Calculated properties

| Compound | Space group | System | Theory | Calculated density [g cm⁻³] |
|---|---|---|---|---|
| In15Ga16Sn2P31 | R3m | no spin | r2SCANh | 4.51 |